[MACE-MPA-0 (machine-learned potential)] Cu-Rh-Pt compound CuRh2Pt in No. 139: shear modulus (Hill average) = 89.38 GPa, Young's modulus (Hill average) = 235.7 GPa, elastic constant C11 = 283.9 GPa, elastic constant C12 = 186.0 GPa, elastic constant C13 = 174.8 GPa, elastic constant C33 = 308.2 GPa